First-principles data

CsSn$_2$Cl$_5$ (I4/mcm, tetragonal), +1% (001) biaxial strain
functional: PBE
E$_{strain}$: 0.305 meV per atom
mean in-plane normal stress in the tension-positive convention: 0.233 GPa

ordered WS$_{1.75}$Se$_{0.25}$ (P3m1, trigonal), +2.4% (0001) biaxial strain, out-of-plane dimension fixed
functional: r2SCAN+rVV10
E$_{strain}$: 19.31 meV per atom
mean in-plane normal stress in the tension-positive convention: 6.676 GPa

antiperovskite Ca3SnO (Pm-3m), +4.5% shear strain between [001] and [110]
functional: SevenNet-l3i5 (machine-learned potential)
E$_{strain}$: 5.141 meV per atom
shear component of the stress tensor: 1.610 GPa

HfSn3Se6S2, sheet, +0.75% biaxial strain in its plane
functional: r2SCAN
E$_{strain}$: 1.139 meV per atom
average in-plane stress σ$_{2D}$ (+ tensile, − compressive): 0.621 N/m

CoNi$_3$GeSi$_3$ (Pm, monoclinic), -1% (001) biaxial strain
functional: MACE-MPA-0 (machine-learned potential)
E$_{strain}$: 1.985 meV per atom
mean in-plane normal stress in the tension-positive convention: -2.628 GPa

Cs$_2$Pb$_2$ClBr$_5$ (Fmm2, orthorhombic), -2.4% (010) biaxial strain, out-of-plane dimension fixed
functional: SevenNet-l3i5 (machine-learned potential)
E$_{strain}$: 5.893 meV per atom
mean in-plane normal stress in the tension-positive convention: -1.019 GPa

ordered Zr$_{0.25}$Ti$_{0.75}$Si (Cc, monoclinic), +1.5% (001) biaxial strain
functional: PET-MAD-S 1.6 (machine-learned potential)
E$_{strain}$: 6.261 meV per atom
mean in-plane normal stress in the tension-positive convention: 4.184 GPa

ordered Ge$_{1.5}$Si$_{1.5}$N$_4$ (R3, rhombohedral), -3.6% (0001) biaxial strain
functional: PBE
remark: doubtful
E$_{strain}$: 45.99 meV per atom

NaBaZrBiO$_6$ (P4/nmm, tetragonal), -1.5% [110] uniaxial strain
functional: r2SCAN
E$_{strain}$: 3.057 meV per atom
uniaxial stress (+ tensile, − compressive): -4.356 GPa

Ir3Ge7 (Im-3m), +1% uniaxial strain along [001], other dimensions held
functional: PET-MAD-S 1.6 (machine-learned potential)
E$_{strain}$: 1.235 meV per atom
uniaxial stress (+ tensile, − compressive): 2.270 GPa

WSSe, sheet, -1% biaxial strain in its plane
functional: r2SCAN+SOC
E$_{strain}$: 3.446 meV per atom
average in-plane stress σ$_{2D}$ (+ tensile, − compressive): -1.800 N/m

Ge$_2$Si$_9$C (P3m1, trigonal), -0.8% (0001) biaxial strain
functional: SevenNet-0 (machine-learned potential)
E$_{strain}$: 1.099 meV per atom
mean in-plane normal stress in the tension-positive convention: -1.145 GPa

ordered PtTe$_{0.5}$Se$_{1.5}$ (P2/m, monoclinic), +2% (001) biaxial strain, out-of-plane dimension fixed
functional: PBE+D3(BJ)
E$_{strain}$: 12.06 meV per atom
mean in-plane normal stress in the tension-positive convention: 4.457 GPa

Hg4SSe3 (P3m1), +2.4% biaxial strain in the (0001) plane
functional: AM05
E$_{strain}$: 10.62 meV per atom
mean in-plane normal stress in the tension-positive convention: 2.453 GPa

In$_5$GaN$_6$ (Pmm2, orthorhombic), +1.5% (001) biaxial strain
functional: PBE
E$_{strain}$: 2.943 meV per atom
mean in-plane normal stress in the tension-positive convention: 2.000 GPa

Mo3Fe3Sn2 (Amm2), -1.2% uniaxial strain along [001]
functional: MACE-MPA-0 (machine-learned potential)
E$_{strain}$: 0.519 meV per atom
uniaxial stress (+ tensile, − compressive): -0.886 GPa